At the RPBE on rescaled r²SCAN geometries level, a free-standing 0.37 nm thick (10-10) film of TaSi2 (space group P6222) (5 atomic layers, both faces Si-terminated and cut 0.66 Å above the next Si layer) (remark: not checked against measurements) shows an energy per atom relative to the bulk crystal at 0 K (excess atoms referenced to diamond-structure Si) of 0.747 eV atom⁻¹ and a nominal-area surface energy γ (0 K, excess atoms at the chemical potential of bulk Si in the diamond structure) of 1.50 J m⁻².

According to transition-state theory with Eckart tunneling on ωB97M-V//ωB97X-D3(BJ), the gas-phase reaction Ru(cyclo[CHCHCHCHN])(EtCp) + SiF(OSiH3)3 → Ru(cyclo[CHCHCHCHN])F + Si(OSiH3)3(cyclo[C(CH2CH3)CHCHCHCH]) (second reactant: a molecular model of a fluoride; surface modeled: silica) (remark: not checked against measurements; in ωB97M-V at 300 °C it's limited by the products' separation, so only an upper bound) has a log10 of the reaction efficiency k/k_coll at 100 °C in the high-pressure limit of -53.9, a log10 of the reaction efficiency k/k_coll at 200 °C in the high-pressure limit of -42.3, a log10 of the reaction efficiency k/k_coll at 300 °C in the high-pressure limit of -34.9 and a log10 of the reaction efficiency k/k_coll at 400 °C in the high-pressure limit of -30.0.

At the RPBE//r²SCAN+rVV10 level, the reaction B(C2H5)3(g) → B(C2H5)2* + C2H5* (dissociative adsorption; B(C2H5)2 goes to the Al adatom and C2H5 to the Al rest atom) at an adatom and the nearest rest atom (bare Al and bare Al) on clean AlN(0001)-2×2 with Al adatoms (1.00 nm² cell) (remark: r2SCAN+rVV10 missed its lab check on barriers) shows a transition-state energy above the adsorbed reactants of 0.72 eV, a transition-state energy relative to the separated reactants of 0.99 eV, a reverse barrier height of 0.49 eV and an effective barrier (largest climb from any state to a later one along the reaction path) of 0.99 eV.

At the r²SCAN+rVV10 level, a C atom (in CH3; bonded to 3 H, and to 3 Cu of the surface) of the adsorbed product of the step InMe3 → InMe2* + Me* on clean Cu(111) surface (adsorbate coverage of 1.14 per nm²) (remark: the product may have lower forms) shows a C-H bond distance of 1.10 angstrom, a smallest r(C–Cu) to a substrate atom of 2.19 angstrom, a d_max(C–Cu) to the surface of 2.22 angstrom and a vertical position with respect to the top non-H surface atom prior to adsorption of 1.7 angstrom.

At the HSE level, a pair made of a substitutional C impurity and a substitutional Bi impurity in diamond-cubic Ge (space group Fd-3m) (at the measured lattice, charge 0, spin 1/2, about C3v symmetry, nucleus: C with 3 Ge at 2.03 to 2.04 Å and 1 Bi at 2.56 Å, part of the defect and with the most spin) shows a principal ¹³C hyperfine coupling constant of smallest magnitude of 151 MHz, a principal ¹³C hyperfine coupling constant of intermediate magnitude of 151 MHz, a largest-magnitude principal value of the ¹³C hyperfine tensor of 246 MHz and a core spin-polarisation contribution to the ¹³C Fermi contact term of -36.8 MHz.

According to r²SCAN with semicore states, an O atom (bonded to 2 In and 2 Zn at 2.02 to 2.15 Å) in a-InZnO (In:Zn = 1:2) (quenched structure 5, no defects) (remark: such values missed their lab check; a learned potential made the glass) has a ¹⁷O NMR quadrupolar coupling parameter C_Q of -2.17 MHz.

According to r²SCAN ΔSCF on r²SCAN+rVV10 geometries, a Cl atom (bonded to Si; one of 3 alike) of intact adsorbed SiCl4 on amorphous HfO2 with 6.7 F atoms/nm² (adsorbate coverage of 0.84 per nm²) (remark: not checked against measurements; one small patch, and a learned potential made the glass; the surface is metastable, as it has a lower form; at best metastable, as a reacted form is lower) has a ΔBE(Cl 2p3/2) vs. Cl bonded to Si in SiCl4(g) of -0.07 eV, an initial-state contribution to the Cl 2p3/2 core-level shift relative to Cl bonded to Si in gas-phase SiCl4 of 0.80 eV and an electronic relaxation part of the chlorine 2p3/2 XPS shift, referenced to Cl attached to Si in SiCl4 vapour of -0.87 eV.

According to HSE06 at r²SCAN's lattice, C on As's site next to C on As's site in cubic BAs (space group F-43m) (charge 0, Cs symmetry, local vibrational mode: the highest of 12 found about its light atoms, mainly a stretch of B-C) (remark: the structure may be metastable in r2SCAN; further local modes may be missing) has a harmonic vibrational frequency (64-site supercell, single k-point) of 950 cm⁻¹.